First-principles data

1. C at the Σ13(431)[$\bar{1}$11] symmetric tilt GB in bcc Mo, interstitial dopant, areal concentration 0.99×10¹⁸ m⁻²: r2SCAN meta-GGA shortest C-Mo distance 2.13 Å, Bader charge of the C solute -1.47 e, expansion normal to the boundary, relative to the clean one 0.02 Å